Crystal; Space group; Case; Method; Remark; Result
chalcopyrite zinc silicon arsenide; -; nickel substitutional on zinc, 1-in-8 replacement; DFT (r2SCAN); -; substitution energy 1.1 eV
FeCu8; I4/mmm; (001) surface, 5.3 Å film; DFT (r2SCAN); not the ground state; net moment 0.4 μB/atom
ordered Ga0.5Al0.5P(001) surface; P2/m, monoclinic; 19.4 Å thin film; DFT (PBEsol); -; electron affinity 4.2 eV
Hf3Zr3CN3; P1; Ta substituting for Zr (next to 2 C and 4 N), 1 in 9; r2SCAN+SOC; doubtful: the cells may differ in a second way, such as a distortion that only some of them made, so their differences needn't come from the stated change; density of states within about 0.4 eV of the Fermi level 0.572 states/eV per atom
SrBeAsH(11-20) surface; P3m1, trigonal; 4.0 Å thin film; hybrid DFT (HSE06); -; electron affinity 2.2 eV
CdZnSi2As4; I-4; -; DFT (LDA); -; energy of formation -0.1 eV/atom
ScZr2Zn5; I4/mmm, tetragonal; -; PET-MAD-S 1.6 (machine-learned potential); -; bulk modulus 84 GPa
Sc2SbTe; R3m; (11-20) surface, 4.0 Å film; MS0; doubtful: it includes the strain energy of another functional's geometry; surface energy 0.7 J/m2
ordered Ta0.2Nb0.8N; Cm, monoclinic; oxygen substitutional on nitrogen (site 4 of 5), O doping level: 20%; DFT (PBEsol); -; density of states within about 0.4 eV of the Fermi level 0.316 states/eV per atom
RbCrVCl6; P312, trigonal; -; hybrid DFT (HSE06); -; energy of formation -1.8 eV/atom
BaSiTe3; P-1; (100) surface, 16.9 Å film; hybrid DFT (HSE06); -; computed band gap 1.8 eV
LaYCu2Si2; -; thin (11-20)-oriented layer, film thickness ~8 Å, plane indexed on the ordered lattice, Au replacing the outermost Cu atoms; DFT (PBEsol); -; work function 3.8 eV
bixbyite lanthanum oxide; -; neutral lanthanum vacancy defect (site 2 of 2), 40-atom host supercell, La-rich regime; SevenNet-l3i5 (machine-learned potential); -; defect formation energy 12.0 eV
FeCo2Pt5Ni2(110) surface; P2/m, monoclinic; 6.9 Å thin film; DFT (PBEsol); -; surface energy 2.5 J/m2
MgZr5Zn4; P4/mmm; (110) surface, 9.4 Å film; hybrid DFT (HSE06); -; work function 3.9 eV
LaHBr2; P63/mmc, hexagonal; atomically thin sheet, 1 layer thick; HSE06+D3; -; computed band gap 5.2 eV
Sc2MnC2(010) surface; C2/m, monoclinic; 9.3 Å thin film; DFT (r2SCAN); -; surface energy 1.5 J/m2
Cd2HgS2Se; Imm2, orthorhombic; arsenic substitutional on selenium, 1-in-5 replacement; DFT (r2SCAN); -; "lattice constant a 4.169 Å; lattice constant b 4.237 Å; lattice constant c 18.11 Å; mean distance from the doped site to its 4 nearest neighbours 2.586 Å; change in volume per atom -0.211 %"
Pb4Se3Te; Fmmm; -; DFT (r2SCAN); -; volume 31 Å³/atom
full-Heusler MnCo2Al; -; lead substitutional on manganese, 1-in-8 replacement; optB88-vdW; -; "density of states within about 0.4 eV of the Fermi level 0.610 states/eV per atom; spin polarisation near the Fermi level 65.19 %; net spin moment of the cell 28.99 μB; largest spin moment on one atom 2.748 μB"
CsPbAs; R3m, rhombohedral; -; DFT (PBEsol); doubtful: it relaxed to a cell whose proportions differ from the given one's by over 8%; computed band gap 0.6 eV
CaNi5In; C2/m, monoclinic; silver substitutional on nickel (6-fold site), 1-in-30 replacement; DFT (PBEsol); -; substitution energy 0.4 eV
Cu2CrGaO4; C2/m, monoclinic; cadmium substitutional on copper, 1-in-8 replacement; PBEsol+DMFT; -; "largest lasting moment of a d shell in the paramagnet 2.916 μB; largest instantaneous moment of a d shell 3.062 μB"
CsCuO; I4/mmm, tetragonal; -; DFT (PBEsol); -; "elastic constant C44 4.48 GPa; Poisson's ratio (Hill average) 0.350; longitudinal speed of sound in a polycrystal 2.811 km/s; transverse speed of sound in a polycrystal 1.352 km/s; elastic Debye temperature 157.6 K"